{"formula": "NiPd3Si4", "sg": "Pm", "case": "(011) surface", "xc": "RPBE", "ΔE_ads(OH) at the RPBE level [eV]": -1.20}
{"formula": "Mg2Cu", "sg": "I4/mcm", "case": "slab: large", "xc": "RPBE", "ΔE_ads(OH) at the RPBE level [eV]": -1.45}
{"formula": "Ni3IrO8", "sg": "P2/m", "case": "(10-1) surface plane, slab: large", "xc": "RPBE", "ΔE_ads(OH) at the RPBE level [eV]": 1.67, "ΔE_ads(OOH) at the RPBE level [eV]": 4.50, "E_ads(OH) − E_ads(OOH) (RPBE) [eV]": -2.83}